Simulation summary

compound  space group  system  functional  result  observed
hexagonal InN  -  under biaxial strain of -2.4% in the (11-20) plane  MACE-MPA-0 (machine-learned potential)  lowest optical phonon at the zone centre (negative if imaginary) 88.61 cm⁻¹  -
PtZnSi  F-43m, no. 216  -  SevenNet-l3i5 (machine-learned potential)  lowest optical phonon at the zone centre (negative if imaginary) 148.5 cm⁻¹  -
hexagonal-diamond Ge  -  uniaxial [11-20] strain of -0.5%  DFT-PBEsol  lowest optical phonon at the zone centre (negative if imaginary) 48.04 cm⁻¹  -
La3AlGe  Pm-3m  -  DFT-PBE  lowest optical phonon at the zone centre (negative if imaginary) -60.31 cm⁻¹  -
Cd3ZnSeTe3  R3m, no. 160  -  PET-OMat-S (machine-learned potential)  lowest optical phonon at the zone centre (negative if imaginary) 24.60 cm⁻¹  -
Cu2NiSn  F-43m, no. 216  -  DFT-PBE  lowest optical phonon at the zone centre (negative if imaginary) 135.3 cm⁻¹  -
CdCl2  R-3m, no. 166  uniaxial [11-20] strain of -1%  PBE+D3(BJ)  lowest optical phonon at the zone centre (negative if imaginary) 126.2 cm⁻¹; mean electronic relative permittivity 3.473; long-wavelength refractive index (mean over directions) 1.863  unstrained CdCl2 (R-3m): refractive index 1.85 (at 589 nm, middle principal value)
NaSnP  P63mc  -  DFT-PBEsol  lowest optical phonon at the zone centre (negative if imaginary) 35.66 cm⁻¹  -
SrZrO3  Pm-3m  on the lattice of SrTiO3  DFT-PBE  lowest optical phonon at the zone centre (negative if imaginary) -135.6 cm⁻¹  -
TaNbN2  P-6m2, no. 187  -  PET-OMAD-S (machine-learned potential)  lowest optical phonon at the zone centre (negative if imaginary) 162.3 cm⁻¹  -
Li2PdAu  Fm-3m, no. 225  -  DFT (LDA)  lowest optical phonon at the zone centre (negative if imaginary) 128.3 cm⁻¹  -
K2TaNbO6  P4/mmm, no. 123  -  MACE-MPA-0 (machine-learned potential)  lowest optical phonon at the zone centre (negative if imaginary) -175.5 cm⁻¹  -
Na2HCl  R-3m, no. 166  under biaxial strain of +1% in the (10-10) plane  DFT-PBE  lowest optical phonon at the zone centre (negative if imaginary) 117.3 cm⁻¹; mean electronic relative permittivity 2.756; long-wavelength refractive index (mean over directions) 1.660  -
In4PN3  P-43m  -  DFT-r2SCAN  lowest optical phonon at the zone centre (negative if imaginary) 97.36 cm⁻¹  -
tetragonal SnO  -  -  DFT (LDA)  lowest optical phonon at the zone centre (negative if imaginary) 115.5 cm⁻¹  -
Be4Se3S  P-43m, no. 215  under biaxial strain of -1% in the (111) plane  PET-OMat-S (machine-learned potential)  lowest optical phonon at the zone centre (negative if imaginary) 141.6 cm⁻¹  -